trigonal PtZr2S6 (P-31m, #162) (+2% (0001) biaxial strain, out-of-plane dimension fixed) was studied in M06-2X, where its absorption edge at α = 10 μm⁻¹ equals 4.654 eV, its spectral reflectance at 589 nm equals 19.70 %, its refractive index at a wavelength of 589 nm equals 2.596, its extinction coefficient at 589 nm equals 0.000, its refractive index at a wavelength of 193 nm equals 2.293 and its extinction coefficient at 193 nm equals 1.466. tetragonal GaAlCu2Se4 (I-4, #82) was studied in r2SCAN0, where its absorption edge at α = 10 μm⁻¹ equals 3.634 eV, its spectral reflectance at 589 nm equals 20.48 %, its refractive index at a wavelength of 589 nm equals 2.653, its extinction coefficient at 589 nm equals 0.000, its refractive index at a wavelength of 193 nm equals 2.559 and its extinction coefficient at 193 nm equals 1.260. Within DFT-r2SCAN, NaScTe2 (R-3m) is found to have an absorption edge at α = 10 μm⁻¹ of 1.774 eV, a spectral reflectance at 589 nm of 33.32 %, a refractive index at a wavelength of 589 nm of 3.518, an extinction coefficient at 589 nm of 0.830, a refractive index at a wavelength of 193 nm of 2.374 and an extinction coefficient at 193 nm of 1.607. Within DFT-HSE06, Ag2InGaO4 (P-31m) is found to have an absorption edge at α = 10 μm⁻¹ of 4.277 eV, a spectral reflectance at 589 nm of 14.69 %, a refractive index at a wavelength of 589 nm of 2.243, an extinction coefficient at 589 nm of 0.001, a refractive index at a wavelength of 193 nm of 1.621 and an extinction coefficient at 193 nm of 1.359.